First-principles data

We ran GAM on ZrCuIn (No. 216) and found that its formation energy per atom is 0.2 eV atom⁻¹.
When LaAgMo2O8 (No. 82) (at 5 GPa) is calculated with DFT (r2SCAN), the ε(0) is 13.